Simulation summary

I adatom layer on CoSi2(110) terminated by both Co and Si atoms, surface cell area 1.21 nm² | optB88-vdW//rev-vdW-DF2 (remark: not checked against measurements) | average formation energy per adsorbate with respect to I2 gas, 0.8 adsorbates/nm²: -1.48 eV | average formation energy per adsorbate with respect to I2 gas, 1.6 adsorbates/nm²: -1.46 eV | average formation energy per adsorbate with respect to I2 gas, 2.5 adsorbates/nm²: -1.47 eV | average formation energy per adsorbate with respect to I2 gas, 3.3 adsorbates/nm²: -1.47 eV | average formation energy per adsorbate with respect to I2 gas, 4.1 adsorbates/nm²: -1.48 eV | average formation energy per adsorbate with respect to I2 gas, 4.9 adsorbates/nm²: -1.47 eV
clean (100)-oriented TiN surface, inhibitor layer of ethanol (bound by EtOH → C2H5O* + ½ H2), 1.78 nm² supercell | optB88-vdW//r2SCAN+rVV10 (remark: r2SCAN+rVV10 missed its lab check on layers' densities and losses) | ΔE per molecule added, θ = 4.5 → 5.6 nm⁻²: -1.66 eV | ΔE per molecule added, θ = 5.6 → 6.2 nm⁻²: -0.99 eV | ΔE per molecule added, θ = 6.2 → 6.7 nm⁻²: -1.39 eV | ΔE per molecule added, θ = 6.7 → 7.3 nm⁻²: -0.20 eV
gaseous BCl2(NSi2H6), name: dichloro(disilylamino)borane | ωB97M-V without VV10//ωB97X-D3(BJ) | molecular dipole moment: 1.50 D
aqueous conversion of [CoF6]³⁻ (octahedral, singlet) to [CoF6]³⁻ (octahedral, quintet) | LC-ωPBE-D3(BJ)/SMD//B3LYP-D4 with no outer waters (remark: not checked against measurements; a species may have a lower form) | ΔG⦵ at 25 °C: -20.0 kJ/mol
gaseous TaF4(NHtBu)⁺, doublet, cation of: (tert-butylamido)tetrafluorotantalum | ωB97X-D3(BJ) (remark: the ion is at best metastable) | highest Hirshfeld atomic spin density on any F atom: 0.03 | Hirshfeld spin population on the tert-butylamido ligand: 0.94
Si(100)-(2×1), with one F on each dimer atom, etch step F(g) → F (on the site's own Ge), with the surface's Si-Si and Ge-F parted (the first reaction of F• near the Ge-Si back bond of (*Si)GeF3; once the site has reacted with 2 F2; Ge in place of the reacting Si atom), 1.18 nm² cell | r2SCAN+rVV10 | ΔE_ZPE for the reaction, from isolated reactants to product: 0.06 eV
M-phase (P21/c) ZrO2 (-101) film with 8 layers of metal ions and vacuum on both sides, 1 O replaced by NH on each surface per 35 Å² cell | r2SCAN+rVV10 (remark: not checked against measurements; sensitive to the arrangement of H; the k-mesh can miss a band edge) | mean electron affinity χ of the two faces, referenced to the bulk conduction band minimum: 2.18 eV
a-InGaZnO (In:Ga:Zn = 4:2:3), O atom (bonded to 2 In and 1 Ga; 2.91 Å from the defect) at interstitial H (charge -1; as a hydroxyl; nearest metals In at 2.4 Å, In at 2.5 Å, Ga at 2.9 Å, Ga at 2.9 Å and In at 3.1 Å) | DFT-r2SCAN (remark: not checked against measurements; a learned potential made the glass; it may ionize in a larger cell; metals trap two of the electrons, and in HSE06 such forms are almost never as stable as charge +1; includes a lasting rearrangement of the glass; without the cell's charged background, about 0.2 eV higher per unit of positive charge; with the core hole its sign may differ) | initial-state ΔBE(O 1s) vs. the O mean in the defect-free film: -0.02 eV | initial-state oxygen 1s core-electron binding energy minus that of the same atom without the defect: 0.42 eV
hexafluorobutadiene adsorbed on bare RuAl(110), molecular adsorption, coverage 1.00 nm⁻² | r2SCAN+rVV10 (remark: at best metastable, as a reacted form is lower in r2SCAN+rVV10) | length of the shortest adsorbate-to-surface C-Ru bond: 2.08 Å | largest C-C bond length change upon adsorption: 0.111 Å | largest change in C–F bond distance upon adsorption: 0.059 Å
gas-phase dissociative ionization e⁻ + GeMe3(OSiMe3) → GeMe2(OSiMe3)⁺ + CH3 + 2 e⁻ | r2SCAN-D4//ωB97X-D3(BJ) (remark: not checked against measurements) | thermochemical threshold Eth(0 K): 9.40 eV
product adduct in the gas-phase ligand-exchange reaction of IrF6 with SiH2Cl2 to give IrHF5 and SiHCl2F, spin-3/2 state | PBE0-D3(BJ)//ωB97X-D3(BJ) (remark: not checked against measurements; strong spin-orbit coupling is left out) | ΔH_298 with respect to the isolated reactants: -155.9 kJ/mol
amorphous Ta2O5 film surface with an areal OH density of 4.7/nm², reaction O-H* + Hf(NMe2)4 → O-Hf(NMe2)3* + HNMe2 (Hf(NMe2)4 = tetrakis(dimethylamido)hafnium) at a full inhibitor layer of acetylacetone (enol) (bound by Hacac + OH* → C5H7O2* + H2O; 3.1 per nm²), less one molecule per cell,, surface cell area 1.27 nm², p = 10 Pa | transition-state theory on HSE06-D3(BJ)//r2SCAN+rVV10 (remark: not checked against measurements; one patch of a glass that a learned potential made; other bonds change too; the slab has a lower form; with estimated vibrations) | log10 of the site-normalised net rate (s⁻¹) at 150 °C, parallel reactions not considered: 4.1 | log10 of the site-normalised net rate (s⁻¹) at 250 °C, parallel reactions not considered: 4.1 | log10 of the site-normalised net rate (s⁻¹) at 350 °C, parallel reactions not considered: 4.0